Compound & Symmetry & System & Theory & Result \\
\hline
monoclinic SrCa3Sn4O12 & Pm, no. 6 & - & r2SCAN+rVV10 & volume 12.5 Å³/atom \\
Ca6ZrSe8 & Fm-3m & - & r2SCAN+rVV10 & density 3.98 g/cm³; energy above competing phases 12 meV/atom; cohesive energy 4.90 eV/atom \\
Cs3Hg4 & C2/m & - & r2SCAN+rVV10 & formation energy -0.25 eV/atom \\
LiEu2Al & P4/mmm & - & r2SCAN+rVV10 & shear modulus 18 GPa; Young's modulus 44 GPa \\
monoclinic Zn2InPN4 & Pc, no. 7 & - & HSE06 & calculated least direct gap 3.07 eV; calculated band gap with spin-orbit coupling 2.96 eV; density 5.96 g/cm³; energy above competing phases 10 meV/atom \\
orthorhombic YCoSi2 & Cmcm, no. 63 & (131)-oriented surface, non-spin-polarized & r2SCAN & work function 4.04 eV \\
orthorhombic NbGaSi & Cmcm, no. 63 & (010)-oriented surface & RPA, on RPBE's structures & adsorption energy of CO in the RPA -0.90 eV \\
AgAuTe & C2/m & - & r2SCAN & volume 25.7 Å³/atom \\